DFT results

crystal	symmetry	system	method	remark	result	expt.
orthorhombic Ti6TeS	Amm2	1 + 1 superlattice	r2SCAN+SOC	-	mean atomic volume 17 Å³/atom	-
orthorhombic AgKCsF5	Pmmm	3 + 3 superlattice	DFT-PBEsol	-	mean atomic volume 20 Å³/atom	-
monoclinic PbSeS	P2/m	1 + 1 superlattice	QSGW	-	calculated band-gap energy 1.0 eV	-
Ca2ZrSiO6	P4/mmm	1 + 1 superlattice	vdW-DF3-opt1	doubtful	m_e* 0.51 m_e	-
Co4Mn2GaSi	P4/mmm	1 + 1 superlattice	DFT (LDA)	doubtful: it includes the strain energy of another functional's geometry	ΔE_f -0.3 eV/atom	-
triclinic Sn2SeS	P-1	2 + 2 superlattice	r2SCAN+rVV10	-	average distance from Se to its 5 nearest neighbors 2.998 Å	-
tetragonal MgCaRb2Sb2	P-4m2	-	PET-OMat-S (machine-learned potential)	-	ΔE_f -0.7 eV/atom	-
tetragonal Ga2S2Te	I4_1md	-	DFT-HSE06	-	ΔE_f -0.7 eV/atom	-
hexagonal SnInAu2	P-6m2	1 + 1 superlattice	DFT-r2SCAN	-	mean atomic volume 22 Å³/atom	-
Mg2STe	I-42d	-	DFT-r2SCAN	-	ΔE_f -1.3 eV/atom	-
Sc2TaNbN4	R3m	1 + 1 superlattice	PET-MAD-S 1.6 (machine-learned potential)	-	modulus of rigidity (Hill average) 185.5 GPa; E_VRH 447.7 GPa; C11 506.5 GPa; C12 120.4 GPa; C13 118.0 GPa; C33 568.6 GPa	-
monoclinic Al2Pt3Co	Cm	-	DFT-PBEsol	-	average distance from Pt to its 12 nearest neighbors 2.721 Å	-
orthorhombic GaAlFe2Cr4	Pmmn	2 + 2 superlattice	SevenNet-0 (machine-learned potential)	-	modulus of rigidity (Hill average) 72.43 GPa; E_VRH 195.0 GPa; Poisson's ratio (Hill) 0.346; speed of sound (longitudinal, polycrystalline) 6.453 km s⁻¹; transverse wave speed c_T in a polycrystalline solid 3.132 km s⁻¹; Debye characteristic temperature from elastic data 461.5 K	-
monoclinic Ag2Tl2SeS	P2_1/m	2 + 2 superlattice	M06-2X	-	optical transition energy (median) 6.764 eV	-
CsCl-type AlPd	-	-	SG4	-	ΔE_f -0.9 eV/atom	AlPd (phase not stated): formation enthalpy -185 kJ/mol, or -0.958 eV/atom
cubic GaNiIrLi	F-43m	-	DFT-r2SCAN	-	mean atomic volume 12 Å³/atom	-